Simulation summary

## La(iPrCp)3 adsorbed on α-cristobalite SiO2(101) with 4.9 single silanols per nm², undissociated, 0.61 molecules/nm²
r2SCAN+rVV10 results
deformation energy of the substrate: 0.24 eV
E(adsorbate in adsorbed geometry) − E(relaxed free adsorbate): 0.34 eV
adsorbate-surface interaction energy relative to the deformed fragments: -2.08 eV
nonlocal dispersion contribution to the adsorption energy: -0.76 eV

## SiH2(NHtBu)2 adsorbed on Si(100)-(2×1), with one F on each dimer atom, undissociated, 0.42 molecules/nm²
r2SCAN+rVV10 results
deformation energy of the substrate: 0.06 eV
E(adsorbate in adsorbed geometry) − E(relaxed free adsorbate): 0.11 eV
adsorbate-surface interaction energy relative to the deformed fragments: -0.80 eV
nonlocal dispersion contribution to the adsorption energy: -0.40 eV

## CF₂/fluorinated α-Al₂O₃(0001) (15.3 bridging F nm⁻²), undissociated, 0.73 molecules/nm²
r2SCAN+rVV10 results
deformation energy of the substrate: 0.00 eV
E(adsorbate in adsorbed geometry) − E(relaxed free adsorbate): 0.00 eV
adsorbate-surface interaction energy relative to the deformed fragments: -0.18 eV
nonlocal dispersion contribution to the adsorption energy: -0.12 eV
ΔZPE_ads: 0.02 eV
highest adsorbate harmonic frequency: 1210 1/cm

## HCl adsorbed on aminated monoclinic HfO₂ (001) with surface densities of 3.8 bridging NH₂ and 3.8 bridging OH per nm², undissociated, 0.95 molecules/nm²
r2SCAN+rVV10 results
remark: the surface is metastable, as it has a lower form; at best metastable, as a reacted form is lower in r2SCAN+rVV10
deformation energy of the substrate: 0.07 eV
E(adsorbate in adsorbed geometry) − E(relaxed free adsorbate): 0.04 eV
adsorbate-surface interaction energy relative to the deformed fragments: -0.45 eV
nonlocal dispersion contribution to the adsorption energy: -0.12 eV
ΔZPE_ads: 0.06 eV
highest adsorbate harmonic frequency: 2310 1/cm